Computed values

r2SCAN predicts that half-Heusler YNiBi (space group F-43m) has a theoretical density of 8.83 g/cm³, an energy relative to competing phases of -3 meV atom⁻¹ and an atomization energy per atom of 4.44 eV atom⁻¹.
r2SCAN gives SnIn$_3$Pd$_2$ (space group P$\bar{4}$m2, tetragonal) a theoretical density of 8.55 g/cm³, an energy relative to competing phases of 8 meV atom⁻¹, an atomization energy per atom of 3.55 eV atom⁻¹ and a N(E$_F$) of 0.35 per eV per atom.
r2SCAN+rVV10 gives RhRu$_2$La$_2$ (space group Cmce, orthorhombic) a theoretical density of 8.96 g/cm³, an energy relative to competing phases of 118 meV atom⁻¹, an atomization energy per atom of 5.82 eV atom⁻¹ and a N(E$_F$) of 0.82 per eV per atom.
r2SCAN+rVV10 predicts that LaRhSi2 (space group Cmcm) has a theoretical density of 6.45 g/cm³, an energy relative to competing phases of 6 meV atom⁻¹, an atomization energy per atom of 5.92 eV atom⁻¹ and a N(E$_F$) of 0.47 per eV per atom.
r2SCAN gives GaNi$_2$Er$_2$ (space group Immm, orthorhombic) a theoretical density of 9.79 g/cm³, an energy relative to competing phases of -16 meV atom⁻¹ and a N(E$_F$) of 0.54 per eV per atom.
r2SCAN predicts that In$_2$Ba$_3$O$_5$Se (space group P4/mmm, tetragonal) has a theoretical density of 6.37 g/cm³, an energy relative to competing phases of -7 meV atom⁻¹ and an atomization energy per atom of 4.85 eV atom⁻¹.
LDA gives NaBaThF7 (space group P21/m) a theoretical density of 6.19 g/cm³.
r2SCAN+rVV10 predicts that ScO$_2$H (space group Pmn2$_1$, orthorhombic) has a theoretical density of 3.45 g/cm³ and an atomization energy per atom of 5.92 eV atom⁻¹. In the lab, ScO2H (orthorhombic, Cmcm) shows a density of 3020 kg/m³.
r2SCAN gives Pd$_{13}$Ca$_3$Sb$_2$ (space group I4/mmm, tetragonal) a theoretical density of 9.07 g/cm³, an atomization energy per atom of 4.12 eV atom⁻¹ and a N(E$_F$) of 0.189 per eV per atom.
optB86b-vdW gives ZrOSe (space group P4/nmm, tetragonal) a theoretical density of 6.91 g/cm³.
r2SCAN predicts that RhTh$_3$ (space group Cmcm, orthorhombic) has a theoretical density of 11.84 g/cm³, an energy relative to competing phases of -3 meV atom⁻¹, an atomization energy per atom of 6.32 eV atom⁻¹ and a N(E$_F$) of 0.97 per eV per atom.
r2SCAN predicts that Ti3CuC2 (space group P63/mmc) has a theoretical density of 5.32 g/cm³, an energy relative to competing phases of 94 meV atom⁻¹, an atomization energy per atom of 6.19 eV atom⁻¹ and a N(E$_F$) of 0.61 per eV per atom.